When gaseous AlH(NEtMe) (name: (ethylmethylamido)hydridoaluminium) is calculated with ωB97M-V//ωB97X-D3(BJ), the Al 3p character of the added electron's orbital in the geometry-optimised anion is 49 %, the Al 3s character of the added electron's orbital in the geometry-optimised anion is 33 %, the H 1s character of the added electron's orbital in the geometry-optimised anion is 11 % and the r.m.s. radius of the attached electron's orbital in the geometry-optimised anion is 2.0 Å. When gaseous AlCl2(NSi2H6) (name: dichloro(disilylamido)aluminium) is calculated with ωB97M-V//ωB97X-D3(BJ), the Al 3p character of the added electron's orbital in the geometry-optimised anion is 34 %, the Al 3s character of the added electron's orbital in the geometry-optimised anion is 33 %, the Cl 3p character of the added electron's orbital in the geometry-optimised anion is 15 %, the N 2p character of the added electron's orbital in the geometry-optimised anion is 4 %, the fraction of the relaxed anion's excess-electron orbital outside the occupied free-atom shells is 7 % and the r.m.s. radius of the attached electron's orbital in the geometry-optimised anion is 2.0 Å. When gaseous Al(vinyl)3 (name: trivinylaluminium) is calculated with ωB97M-V//ωB97X-D3(BJ), the Al 3p character of the added electron's orbital in the geometry-optimised anion is 55 %, the C 2p character of the added electron's orbital in the geometry-optimised anion is 23 %, the Al 3s character of the added electron's orbital in the geometry-optimised anion is 12 %, the fraction of the relaxed anion's excess-electron orbital outside the occupied free-atom shells is 8 % and the r.m.s. radius of the attached electron's orbital in the geometry-optimised anion is 2.5 Å. We ran ωB97M-V//ωB97X-D3(BJ) on gaseous AlPhCl2 (name: dichloro(phenyl)aluminium) and found that its Al 3p character of the added electron's orbital in the geometry-optimised anion is 38 %, its Al 3s character of the added electron's orbital in the geometry-optimised anion is 28 %, its Cl 3p character of the added electron's orbital in the geometry-optimised anion is 13 %, its C 2p character of the added electron's orbital in the geometry-optimised anion is 8 %, its fraction of the relaxed anion's excess-electron orbital outside the occupied free-atom shells is 9 % and its r.m.s. radius of the attached electron's orbital in the geometry-optimised anion is 2.2 Å. When gaseous AlH2(NEt2) (name: (diethylamido)dihydridoaluminium) is calculated with ωB97M-V//ωB97X-D3(BJ) (remark: the ion is at best metastable), the Al 3p character of the added electron's orbital in the geometry-optimised anion is 67 %, the Al 3s character of the added electron's orbital in the geometry-optimised anion is 12 %, the N 2p character of the added electron's orbital in the geometry-optimised anion is 8 %, the H 1s character of the added electron's orbital in the geometry-optimised anion is 7 %, the fraction of the relaxed anion's excess-electron orbital outside the occupied free-atom shells is 6 % and the r.m.s. radius of the attached electron's orbital in the geometry-optimised anion is 2.5 Å. When gaseous AlMe2(SiMe3) (name: dimethyl(trimethylsilyl)aluminium) is calculated with ωB97M-V//ωB97X-D3(BJ), the Al 3p character of the added electron's orbital in the geometry-optimised anion is 63 %, the Al 3s character of the added electron's orbital in the geometry-optimised anion is 11 %, the H 1s character of the added electron's orbital in the geometry-optimised anion is 6 %, the C 2p character of the added electron's orbital in the geometry-optimised anion is 4 %, the fraction of the relaxed anion's excess-electron orbital outside the occupied free-atom shells is 9 % and the r.m.s. radius of the attached electron's orbital in the geometry-optimised anion is 2.4 Å. We ran ωB97M-V//ωB97X-D3(BJ) on gaseous Al(nPr)Cl2 (name: dichloro(propyl)aluminium) and found that its Al 3p character of the added electron's orbital in the geometry-optimised anion is 41 %, its Al 3s character of the added electron's orbital in the geometry-optimised anion is 27 %, its Cl 3p character of the added electron's orbital in the geometry-optimised anion is 12 %, its C 2p character of the added electron's orbital in the geometry-optimised anion is 7 %, its fraction of the relaxed anion's excess-electron orbital outside the occupied free-atom shells is 9 % and its r.m.s. radius of the attached electron's orbital in the geometry-optimised anion is 2.1 Å. When gaseous AlH2I (name: dihydridoiodoaluminium) is calculated with ωB97M-V//ωB97X-D3(BJ), the Al 3p character of the added electron's orbital in the geometry-optimised anion is 60 %, the Al 3s character of the added electron's orbital in the geometry-optimised anion is 17 %, the I 5p character of the added electron's orbital in the geometry-optimised anion is 9 %, the H 1s character of the added electron's orbital in the geometry-optimised anion is 8 %, the fraction of the relaxed anion's excess-electron orbital outside the occupied free-atom shells is 6 % and the r.m.s. radius of the attached electron's orbital in the geometry-optimised anion is 2.1 Å.